Calculated properties

At the r2SCAN level, B at the [001] Σ13 (510) symmetric tilt grain boundary in bcc Mo (optimal segregation site, A = 0.76 nm² per solute atom) shows a shortest B-Mo distance from the solute of 2.32 Å, a Bader charge of the B solute of -1.14 e and a Voronoi volume of the B solute of 10.9 Å³.